DFT-r2SCAN predicts that EuYSi₂O₇ in C2 has a total magnetic moment per atom of 0.5 μB per atom.